Within r2SCAN, Ta7C6 [I4/mmm] is found to have a K_0 of 317 GPa.
Within r2SCAN, a (10-11) slab of Lu3CuSiS7 [P6_3] (remark: perhaps lowered by a distortion) is found to have a surface energy σ of 0.70 J m-2.